First-principles data

Compound  Symmetry  Method  Bulk modulus [GPa]
Sr6AlFeO2  Fm-3m  SevenNet-l3i5 (machine-learned potential)  33
SrCaPI  R3m  PET-OMAD-S (machine-learned potential)  31
Be4Te3O  P-43m  AM05  76
ordered Mo0.75W0.25Se3  R-3  DFT (PBEsol)  94
ordered CaGe0.5Si0.5N2  I-4  DFT (PBEsol)  131
Ta2SiC  P63/mmc  DFT (PBEsol)  238
CsYSe2  P-3m1  PET-OMAD-S+D3(BJ) (machine-learned potential)  41
Ga4BP5  I-4m2  DFT (PBEsol)  96